| compound | space group | case | theory | remark | result |
|---|---|---|---|---|---|
| Ni4TiHf2Ge4 | #71 | - | GGA-PBEsol | - | average volume per atom 14.2 Å³/atom |
| Sn2Ir2Mg | #59 | - | GGA-PBEsol | without LO-TO splitting | highest optical phonon frequency at Γ 299 1/cm |
| Cs2RbNbOF5 | I4mm | - | GGA-PBEsol | - | formation energy per atom -2.81 eV atom⁻¹ |
| CuW6Ta | #123 | - | GGA-PBEsol | - | lowest optical phonon frequency at Γ (imaginary shown as negative) 88.09 1/cm |
| HgBe2CdSe4 | #121 | - | PET-OMat-S (machine-learned potential) | - | K_0 56 GPa |
| Ga3InTe2Se2 | #8 | uniaxial [010] strain of -3%, laterally clamped | rev-vdW-DF2 | doubtful: the gap is so narrow that the bands may be crossed or inverted | calculated smallest valence-to-conduction band gap at the same k-point 0.148 eV |
| AlIn3P2Sb2 | #8 | - | r²SCAN | - | formation energy per atom -0.29 eV atom⁻¹ |
| Au2MgSiS3Se | Cm | - | r²SCAN | - | electron band mass 0.48 m_e |
| PtHf2S4Te2 | #156 | - | r2SCAN+D3(BJ) | - | calculated band gap 0.00 eV |
| WRu6Al5 | Cmmm | - | r²SCAN | - | average DOS within approximately ±0.4 eV of the Fermi level 0.495 states/eV per atom; polycrystalline shear modulus in the Voigt-Reuss-Hill approximation 128.9 GPa; isotropic Young's modulus in the Voigt–Reuss–Hill (VRH) scheme 328.2 GPa; Poisson's ratio (Hill) 0.273; longitudinal sound velocity v_l (polycrystalline) 6.604 km s⁻¹; polycrystalline shear wave velocity 3.693 km s⁻¹ |
| ZnRu2Mo | #225 | - | GGA-PBEsol | - | lowest optical phonon frequency at Γ (imaginary shown as negative) 144.5 1/cm |
| Mg6SiGe3 | Immm | - | GGA-PBEsol | - | formation energy per atom -0.15 eV atom⁻¹ |
| HgSnS2 | #166 | at 1.5 gigapascals | PET-MAD-S 1.6 (machine-learned potential) | - | average volume per atom 22.1 Å³/atom |
| Bi3La4Te | #13 | -0.5% isotropic strain within the (100) plane | r²SCAN | - | average volume per atom 36.1 Å³/atom |
| Cu2AgScF8 | #82 | +1.2% isotropic strain within the (001) plane | GGA-PBEsol | - | maximum local spin moment 0.664 μB; strain energy 1.810 meV/atom; mean in-plane stress (negative in compression) 2.008 GPa |
| Ti4N3 | #139 | - | LDA | - | average DOS within approximately ±0.2 eV of the Fermi level 0.561 states/eV per atom |
| Cr2Ti2HfN5 | #160 | -3.6% biaxial (10-10) strain at constant perpendicular cell length | r²SCAN | - | net magnetization 0.44 μB/atom |
| MoTi4Si3 | #65 | at 2 gigapascals | r²SCAN | - | average DOS within approximately ±0.2 eV of the Fermi level 0.815 states/eV per atom |
| CrBiCl6 | #5 | - | LAK | - | hole effective mass (harmonic mean over directions) 2.562 m_e; maximum local spin moment 2.922 μB |
| MnPtIr2 | #47 | - | MACE-MPA-0 (machine-learned potential) | - | polycrystalline shear modulus in the Voigt-Reuss-Hill approximation 115.3 GPa; isotropic Young's modulus in the Voigt–Reuss–Hill (VRH) scheme 299.1 GPa; highest Γ-point phonon frequency of the simulation cell 203.4 1/cm; Poisson's ratio (Hill) 0.297; longitudinal sound velocity v_l (polycrystalline) 4.665 km s⁻¹; polycrystalline shear wave velocity 2.505 km s⁻¹ |
| Cd6S2SeTe3 | #156 | - | HSE | - | calculated band gap 0.88 eV |
| Ru3Hf2N5 | #139 | - | SevenNet-0 (machine-learned potential) | - | average volume per atom 10.7 Å³/atom |
| CaS2C2O6F6 | #148 | - | r2SCAN+D3(BJ) | - | average nearest-neighbor distance 1.449 angstrom; min. F–1NN distance 1.341 angstrom; first-shell F bond distance (max.) 1.341 angstrom |
| In3GaAs2Sb2 | Pmm2 | - | GGA-PBEsol | without LO-TO splitting | highest optical phonon frequency at Γ 225 1/cm |
| BaCa2Sn | Cmcm | - | HISS | - | lowest optical phonon frequency at Γ (imaginary shown as negative) 50.93 1/cm |
| Sn3MnO8 | #166 | lattice fixed to that of MnPt3O8 | rev-vdW-DF2 | - | E_onset (α = 10 μm⁻¹) 2.446 eV; reflectance (589 nm) 22.31 %; real refractive index (589 nm) 2.768; optical constant k at λ = 589 nm 0.235; real refractive index (193 nm) 1.636; optical constant k at λ = 193 nm 0.909 |
| CrMgRbF6 | #149 | - | GGA-PBEsol | - | calculated band gap 2.32 eV |
| MnBa3Sb2O6 | #164 | at 3 gigapascals | HLE17 | - | net magnetization 0.37 μB/atom |
| InAt | #225 | - | r2SCAN+SOC | - | average volume per atom 44.3 Å³/atom |
| Co6Nb6Ta | #166 | +0.75% isotropic strain within the (10-10) plane | SevenNet-l3i5 (machine-learned potential) | - | average volume per atom 14.6 Å³/atom |
| calcium stannate | #148 | -4.5% biaxial (0001) strain at constant perpendicular cell length | r²SCAN | - | electron band mass 0.41 m_e |
| Hg6Mg2Sr | #71 | +1.2% isotropic strain within the (001) plane | PET-OMAD-S (machine-learned potential) | doubtful: it relaxed to a cell whose proportions differ from the given one's by over 8% | average volume per atom 23.9 Å³/atom |